First-principles data

- Tl2RaGeTe4 [I-42m]: HSE06 hybrid DFT theoretical minimum direct energy gap 1.07 eV
- CuBS2 [P-4m2]: r2SCAN meta-GGA ρ_calc 4.07 g cm⁻³, decomposition energy (negative if stable) 95 meV per atom, cohesive energy of the solid 4.35 eV/atom
- Fe2Au5As3 [Pm]: r2SCAN+rVV10 ρ_calc 13.38 g cm⁻³, decomposition energy (negative if stable) 89 meV per atom, cohesive energy of the solid 3.80 eV/atom, DOS at E_F 0.29 per eV per atom
- ZrSi2N4 [P21/c]: r2SCAN meta-GGA theoretical minimum direct energy gap 2.89 eV
- Fe2PdS4 [Imma]: r2SCAN+rVV10 ρ_calc 4.77 g cm⁻³, decomposition energy (negative if stable) 63 meV per atom, cohesive energy of the solid 4.27 eV/atom, DOS at E_F 0.75 per eV per atom
- BiCrGeO5 [Pbam]: r2SCAN+U magnetic moment per atom 0.00 μB per atom
- BaAg2MnO6 [P21/m]: r2SCAN meta-GGA cell volume per atom 16.7 Å³/atom
- YW4B [C2/m]: r2SCAN meta-GGA cell volume per atom 16.5 Å³/atom
- Cd3ZnTe4 [P-43m], (310) surface: r2SCAN+rVV10 (remark: perhaps lowered by a distortion) surface energy σ 0.49 J m-2
- ZnGaPO [P2]: r2SCAN+rVV10 theoretical band gap E_g 0.71 eV
- MgSe3 [P-1], no spin: r2SCAN+rVV10 cell volume per atom 23.7 Å³/atom
- Mg2HgZnTe4 [I-4]: HSE06 hybrid DFT theoretical band gap E_g 2.12 eV
- Mg2Cr5C3 [R-3m]: r2SCAN meta-GGA (remark: the magnetic order is undecided) magnetic moment per atom 0.00 μB per atom
- GaSbTe [R-3m]: G0W0@HSE06 with spin-orbit coupling E_inv (G0W0, negative for inverted bands) 0.61 eV, G₀W₀ margin of the topological class 0.61 eV
- FeCuGe [Pbcm]: r2SCAN meta-GGA cell volume per atom 13.0 Å³/atom
- Y3ScO6 [Ia-3]: r2SCAN meta-GGA rigidity modulus 69 GPa, modulus of elasticity in tension 181 GPa
- BaZn2S3 [P42/mnm]: r2SCAN meta-GGA ΔE_f -1.40 eV/atom
- HfSi2N4 [Pnma]: r2SCAN+rVV10 ρ_calc 5.89 g cm⁻³, decomposition energy (negative if stable) 60 meV per atom, cohesive energy of the solid 6.56 eV/atom
- NaCu2MnTc4O12 [Immm]: r2SCAN+U+rVV10 compression modulus 233 GPa
- ZrNiCu2 [Pnma]: r2SCAN meta-GGA magnetic moment per atom 0.00 μB per atom
- Hf2TiN4 [I-42d]: r2SCAN meta-GGA cell volume per atom 10.4 Å³/atom
- Cu2TiO5 [P63/mmc]: r2SCAN meta-GGA ΔE_f -1.31 eV/atom
- WBeB [P63/mmc]: r2SCAN meta-GGA α_V/3 at 300 K (r2SCAN, full QHA) 6.2 ppm/K, degree of cancellation of the positive thermal expansivity contribution by negative-γ phonon modes at T = 300 K (r2SCAN meta-GGA) 0.00 %
- MgV2Se3 [P63/mmc]: HSE06 hybrid DFT theoretical minimum direct energy gap 2.87 eV